DFT results

hybrid DFT (HSE06) gives the Sr4ZrTi3O12(001) surface (P4/mmm) (outermost layer TiO2, subsurface SrO and ZrO2, from the bulk band edges) an ionization potential of 7.0 eV. hybrid DFT (HSE06) gives the Ba4In6O13(100) surface (Iba2) (outermost layer half a plane of O, subsurface O, from the bulk band edges) an ionization potential of 6.0 eV.